| compound | space group | case | functional | enthalpy of formation [eV/atom] | expt. |
|---|---|---|---|---|---|
| ScMnB₃C | Pbam | - | r2SCAN | -0.52 | - |
| ScRuSn₂ | Cmcm | - | r2SCAN | -0.46 | - |
| TiSnO₂ | P2₁ | NSP calculation | r2SCAN+U+rVV10 | -2.32 | - |
| CdSnSb₂ | P4̄m2 | - | r2SCAN+rVV10 | -0.04 | - |
| KCuNiF6 | P4/nmm | - | r2SCAN+U | -2.23 | - |
| ZnFe4GaO8 | R3m | - | r2SCAN+U | -1.74 | - |
| CuGaMoO₅ | P1̄ | - | r2SCAN+rVV10 | -1.80 | - |
| Ti2Ta4Cr11Si | P-3m1 | - | r2SCAN | -0.05 | - |
| Cr₃B₂ | P4/mbm | - | r2SCAN | -0.31 | - |
| BaRuI₆ | P1̄ | - | r2SCAN | -0.84 | - |
| Y₂Mg₃P₄ | P2/m | - | r2SCAN | -1.23 | - |
| BaMnCu₂Ge | P4/nmm | - | r2SCAN | -0.21 | - |
| Ga₃C | P3̄m1 | - | r2SCAN | 0.40 | - |
| OsSe₆ | P2₁/c | - | r2SCAN+rVV10 | 0.02 | - |
| epsilon-Bi₂O₃ | - | NSP calculation | r2SCAN+rVV10 | -1.33 | Bi2O3 (P21/c): formation enthalpy = -138 kcal/mol, or -1.2 eV/atom (298 K) |
| TiWB₂ | Pmc2₁ | - | PBEsol | -0.84 | - |
| CaSn(CO₃)₂ | P1̄ | - | r2SCAN | -1.90 | - |
| Pb₇C₂ | P2₁/m | - | r2SCAN | 0.03 | - |
| K₂Ag₄S₃ | C2/m | - | r2SCAN+rVV10 | -0.60 | - |
| CaNF | C2/m | - | r2SCAN | -2.35 | - |
| BiRuTaO7 | Pnma | - | r2SCAN+rVV10 | -1.83 | - |
| Nb₄P₃N | R3̄m | - | r2SCAN+rVV10 | -1.01 | - |
| Nb2VN3 | P63/mmc | - | r2SCAN | -1.30 | - |
| Sn₃VO₅ | P2₁/c | - | r2SCAN | -1.80 | - |